Calculated properties

With PBE, we obtain for Na3TaNb2O9 [No. 164] (under 5 GPa pressure) a volume of 12.3 Å³/atom.